Calculated properties

PrSiP3 [Pna2_1, #33] by r2SCAN meta-GGA → electron band mass 0.62 m_0
La2RuIn [Amm2] by r2SCAN meta-GGA → dNN(La–Ru) 2.34 Å, dNN(Ru–In) 2.86 Å
Sc-Hf-In compound Sc3Hf2In3 [Immm, #71] by r2SCAN meta-GGA → density 7.75 g/cc
thallium americium bromide (TlAmBr3) [Cmcm, #63] by r2SCAN+rVV10 → ΔEf -1.61 eV atom⁻¹
barium zinc phosphide (BaZnP2) [I4/mmm, #139] by r2SCAN meta-GGA → volume-normalized absorption cross section of a small nanosphere in water (400–700 nm) 12 μm²/μm³, volume-normalized absorption cross section of a small nanosphere in water (700–1350 nm) 14 μm²/μm³
Ca2Ir3As4 [Fmmm] by r2SCAN meta-GGA → L* value 74, CIE 1976 a* coordinate 0.00, color parameter b* -2, chroma C* 2
C16H15NO5 [P21] by r2SCAN+rVV10 → dNN(C–H) 1.08 Å, dNN(C–O) 1.21 Å, nearest-neighbour C–C distance 1.36 Å, dNN(C–N) 1.37 Å
Pr-Pd-Ga compound PrPdGa [Pnma, #62] by r2SCAN meta-GGA → mean atomic volume 21.2 Å3/atom
Ba2Pt4InSn3 [P-4m2] by r2SCAN meta-GGA → Ba 5d contribution to N(EF) in states per eV per Ba atom 0.60, Pt 5d contribution to N(EF) in states per eV per Pt atom 0.31, In 5s contribution to N(EF) in states per eV per In atom 0.048, In 5p contribution to N(EF) in states per eV per In atom 0.66, Sn 5s contribution to N(EF) in states per eV per Sn atom 0.060, Sn 5p contribution to N(EF) in states per eV per Sn atom 0.63
C8H12F6N4O6S2Zn [P-1, #2] by r2SCAN+rVV10 → 3d-projected electron count per Zn site in the occupied bands 9.9, band center ε_3d − E_VBM of occupied Zn states -4.60 eV, 2p-projected electron count per C site in the occupied bands 2.4, band center ε_2p − E_VBM of occupied C states -5.19 eV, 2p-projected electron count per O site in the occupied bands 4.9, band center ε_2p − E_VBM of occupied O states -3.54 eV
Hf-Ag-In compound Hf2AgIn [P4/mmm, #123] by r2SCAN meta-GGA → DOS at EF 0.70 per eV per atom
SrLa4Mg5 [P4/mmm] by r2SCAN meta-GGA → dNN(La–Mg) 3.44 Å, dNN(Sr–Mg) 3.62 Å
Mg2SiO4 [P-3m1] by r2SCAN meta-GGA → electron band mass 0.43 m_0
Sr2PdAl3 [P63/mmc] by r2SCAN meta-GGA → worst-axis ρ0λ 29.3 ×10⁻¹⁶ Ω m²
LuZrGe4 [Amm2] by r2SCAN meta-GGA → imaginary dielectric function ε2 (interband only) at 0.5 eV 58, imaginary dielectric function ε2 (interband only) at 0.75 eV 36, imaginary dielectric function ε2 (interband only) at 1 eV 35, imaginary dielectric function ε2 (interband only) at 1.25 eV 35, imaginary dielectric function ε2 (interband only) at 1.5 eV 31, imaginary dielectric function ε2 (interband only) at 2 eV 21
Sc-Mg-Pt compound ScMgPt6 [P4/mmm, #123] by r2SCAN meta-GGA → principal EFG component Vzz at the Sc site -0.16 ×10²¹ V/m², Sc quadrupolar asymmetry parameter ηQ 0.00, Sc quadrupolar coupling constant CQ (absolute value) 0.833 MHz, highest nuclear quadrupole resonance frequency of scandium 0.179 MHz, principal EFG component Vzz at the Mg site 0.06 ×10²¹ V/m², Mg quadrupolar asymmetry parameter ηQ 0.00
barium platinum silicide (Ba2PtSi3) [Fmmm, #69] by r2SCAN meta-GGA → single-crystal elastic constant C11 145 GPa, single-crystal elastic constant C12 29.8 GPa, single-crystal elastic constant C13 47.3 GPa, single-crystal elastic constant C22 107 GPa, single-crystal elastic constant C23 28.0 GPa, single-crystal elastic constant C33 145 GPa
calcium niobium nitride (Ca5NbN5) [Cm, #8] by HSE06 hybrid DFT → theoretical minimum vertical gap between the valence and conduction bands 1.60 eV, theoretical band gap with SOC 1.55 eV
titanium tantalum niobium boride (TiTa2NbB4) [Pmm2, #25] by r2SCAN meta-GGA → principal EFG component Vzz at the Ti site 1.20 ×10²¹ V/m², Ti quadrupolar asymmetry parameter ηQ 0.08, Ti quadrupolar coupling constant CQ (absolute value) 7.14 MHz, highest nuclear quadrupole resonance frequency of titanium 1.53 MHz, principal EFG component Vzz at the Nb site 3.00 ×10²¹ V/m², Nb quadrupolar asymmetry parameter ηQ 0.99
C8H5F [P2_1, #4] by r2SCAN+rVV10 shifted to the HSE06 gap → static refractive index n(0) 1.81, high-frequency relative permittivity 3.26, refractive index at 589 nm 1.87, double refraction at long wavelengths 0.387, birefringence (λ = 589 nm) 0.437, Abbe number 18
La2SiAs [Cmcm] by r2SCAN+rVV10 (remark: metallic, and in good metals electrons carry most of the heat) → bulk/shear modulus ratio 1.78, longitudinal sound velocity 4.62 km/s, transverse elastic wave velocity vt 2.62 km/s, mean sound speed 2.91 km/s, Debye temperature 285 K, lower limit of lattice thermal conductivity 0.59 W/(m·K)
magnesium rhodium germanide (Mg4RhGe) [C2/c, #15] by r2SCAN meta-GGA → optical dielectric constant (real part, 633 nm) -4.0, absorptive part ε2 of the complex permittivity for 633 nm light 23
La2YAg3 [P4/mmm] by r2SCAN meta-GGA → bare plasma frequency ωpl 4.61 eV, Fermi-surface rms average of vF 5.45 ×10⁵ m/s, ρλ 13.2 ×10⁻¹⁶ Ω m², ħω_p,min 3.92 eV, ωp,max 4.92 eV, ρλ product along the best axis 11.8 ×10⁻¹⁶ Ω m²
Y-Pd-Ga compound Y2Pd4Ga3 [Cmce, #64] by r2SCAN meta-GGA → 4p-projected electron count per Ga site in the occupied bands 2.3, centroid of the occupied Ga 4p PDOS (EF = 0) -3.16 eV
barium aluminum phosphide (Ba3AlP3) [Pnma, #62] by r2SCAN+rVV10 → single-crystal elastic constant C11 60.9 GPa, single-crystal elastic constant C12 27.3 GPa, single-crystal elastic constant C13 23.6 GPa, single-crystal elastic constant C22 76.6 GPa, single-crystal elastic constant C23 20.5 GPa, single-crystal elastic constant C33 63.1 GPa
La-Mn-Rh compound LaMn2Rh3 [P6/mmm, #191] by r2SCAN meta-GGA → unscreened Drude plasma energy 3.32 eV, minimum unscreened plasma energy over polarizations 2.92 eV, position of the lowest plasmon resonance 9.55 eV, quasi-static Q_LSPR (−ε1/ε2) at 633 nm 0.27, αs (opaque sample) 37 %, visible transmittance T_vis at a film thickness of 10 nm 23 %
RbGaGeSe3 [Cmcm, #63] by r2SCAN+rVV10 → hole mass parallel to the c-axis 0.16 m_0, a-axis hole mass mh,a 0.47 m_0, mh* (∥ b) 1.1 m_0
Y-Pd-Ga compound YPd8Ga4 [I4/mmm, #139] by r2SCAN meta-GGA → ΔEf -0.69 eV atom⁻¹
ZrAt2Br [Cmcm, #63] by r2SCAN+rVV10 → 4d-projected electron count per Zr site in the occupied bands 2.8, centroid of the occupied Zr 4d PDOS (EF = 0) -3.70 eV, 6p-projected electron count per At site in the occupied bands 5.2, centroid of the occupied At 6p PDOS (EF = 0) -3.74 eV, 4p-projected electron count per Br site in the occupied bands 5.3, centroid of the occupied Br 4p PDOS (EF = 0) -5.07 eV
C20H14F4O4 [P-1, #2] by r2SCAN+rVV10 → 2p-projected electron count per C site in the occupied bands 2.6, band center ε_2p − E_VBM of occupied C states -5.00 eV, 1s-projected electron count per H site in the occupied bands 0.7, band center ε_1s − E_VBM of occupied H states -5.72 eV, 2p-projected electron count per O site in the occupied bands 4.4, band center ε_2p − E_VBM of occupied O states -4.10 eV
KCd(NO2)3 [R3, #146] by r2SCAN meta-GGA → single-crystal elastic constant C15 0.0 GPa
Sr-Mg-In compound Sr2Mg15In2 [R-3m, #166] by r2SCAN meta-GGA → worst-axis ρ0λ 30.0 ×10⁻¹⁶ Ω m²